Computed values

According to a constant relaxation time in r2SCAN with spin-orbit coupling, Bi3 Hf1 Pb1 Pt4 Y3 in P-43m, cubic (temperature: 300, doping: 20) has an n-type Seebeck coefficient S (CRTA, n = 10²⁰ cm⁻³, T = 300 K) of -72 μV/K and a p-type Seebeck coefficient S (CRTA, p = 10²⁰ cm⁻³, T = 300 K) of 78 μV/K.